DFT results

Q: What does r2SCAN meta-GGA give for NaNCO (space group R-3)?
A: The ΔHf is -0.24 eV/atom.

Q: What does HSE06 hybrid DFT give for Ca2Bi3 (space group Immm, No. 71)?
A: The ΔHf is -0.68 eV/atom.

Q: What does PBEsol+D3 give for Mg2Cd2HgSe5 (space group Imm2)?
A: The ΔHf is -0.73 eV/atom.

Q: What does r2SCAN+SOC give for In2Al2As3P (space group R3m, No. 160) (remark: doubtful: it includes the strain energy of another functional's geometry)?
A: The ΔHf is -0.49 eV/atom.

Q: What does DFT (PBEsol) give for TiNH (space group F-43m, No. 216)?
A: The ΔHf is -0.97 eV/atom.

Q: What does LAK give for Li3Nb2BiO9 (space group P-3m1, No. 164) (remark: doubtful: it includes the strain energy of another functional's geometry)?
A: The ΔHf is -2.07 eV/atom.

Task: estimate the DFT-LDA result for Ga2AlB2Sb5 (space group R3m, No. 160) (remark: doubtful: it includes the strain energy of another functional's geometry).
Answer: ΔHf 0.24 eV/atom

Q: What does HSE06 hybrid DFT give for TaW2Mo (space group C2/m, No. 12)?
A: The ΔHf is -0.09 eV/atom.

Task: estimate the r2SCAN meta-GGA result for Zn2Hg4STe5 (space group P3m1, No. 156).
Answer: ΔHf -0.31 eV/atom

Q: What does DFT (PBEsol) give for Sc2InN (space group R-3m, No. 166)?
A: The ΔHf is -1.29 eV/atom.

Q: What does PET-OMat-S (machine-learned potential) give for TaTiHf2Nb2Si4 (space group P2/m)?
A: The ΔHf is -0.74 eV/atom.

Task: estimate the PET-OMAD-S (machine-learned potential) result for Cd3Zn3S2Te4 (space group P3m1).
Answer: ΔHf -0.43 eV/atom

Task: estimate the DFT (PBEsol) result for Hf3NbC4 (space group Pmmm, No. 47).
Answer: ΔHf -0.95 eV/atom

Task: estimate the r2SCAN meta-GGA result for InGaAl2P4 (space group P-42m, No. 111).
Answer: ΔHf -0.58 eV/atom

Q: What does WC give for Cs2AuI (space group Fm-3m, No. 225) (remark: doubtful: it includes the strain energy of another functional's geometry)?
A: The ΔHf is -0.91 eV/atom.

Q: What does WC give for Sc2InO (space group R-3m, No. 166)?
A: The ΔHf is -1.84 eV/atom.

Task: estimate the HSE06 hybrid DFT result for ZrNbTiN3 (space group P6322).
Answer: ΔHf -1.29 eV/atom

Q: What does DFT (PBEsol) give for In2AuAlSb2P2 (space group P1, No. 1)?
A: The ΔHf is -0.08 eV/atom.

Task: estimate the N12 result for HfNbSn (space group I4/mmm, No. 139).
Answer: ΔHf -0.42 eV/atom

Task: estimate the SG4 result for BaLa2ZnSe5 (space group I4/mcm, No. 140).
Answer: ΔHf -1.73 eV/atom

Q: What does DFT (PBEsol) give for CaRhSn (space group P4/nmm, No. 129)?
A: The ΔHf is -0.69 eV/atom.

Q: What does N12 give for Co10SiGe (space group Imm2)?
A: The ΔHf is -0.21 eV/atom.

Task: estimate the PET-OMAD-S (machine-learned potential) result for LuNbS4 (space group I41/a, No. 88).
Answer: ΔHf -1.12 eV/atom

Q: What does AM05 give for Li3CuCl4 (space group I-42m, No. 121) (remark: doubtful: it includes the strain energy of another functional's geometry)?
A: The ΔHf is -1.42 eV/atom.

Task: estimate the DFT-LDA result for LiN3 (space group R-3m, No. 166).
Answer: ΔHf -0.39 eV/atom
Measurements on LiN3 (C2/m) find a formation enthalpy of 2.6 kcal/mol (298 K).

Q: What does r2SCAN meta-GGA give for K2Na2SSe (space group P4mm, No. 99)?
A: The ΔHf is -1.30 eV/atom.

Task: estimate the DFT (PBEsol) result for LiTaNb2O8 (space group Cm, No. 8).
Answer: ΔHf -2.67 eV/atom

Q: What does rSCAN give for ZrIrGe (space group P-6m2, No. 187)?
A: The ΔHf is -0.87 eV/atom.

Task: estimate the PET-OMat-S (machine-learned potential) result for Sr4Zn (space group Pm-3m, No. 221).
Answer: ΔHf 0.00 eV/atom

Task: estimate the r2SCAN meta-GGA result for Sr2Ca4TeSe5 (space group C2, No. 5).
Answer: ΔHf -2.25 eV/atom

Q: What does r2SCAN+SOC give for TaTiZnGa (space group I-4m2, No. 119)?
A: The ΔHf is -0.27 eV/atom.

Q: What does TM give for InSbTe4 (space group C2/m, No. 12) (remark: doubtful: it includes the strain energy of another functional's geometry)?
A: The ΔHf is -0.10 eV/atom.